Calculated properties

r2SCAN run on ScAu3 (space group Pmmn), (010)-oriented surface, a half layer of ScAu termination above 2 Au finished: work function = 3.81 eV
HSE06 run on SrCuTeF (space group P4/nmm), Li-for-Sr substitution finished: transition level above valence band (0/-1) = 0.08 eV, transition level below conduction band (0/-1) = 2.46 eV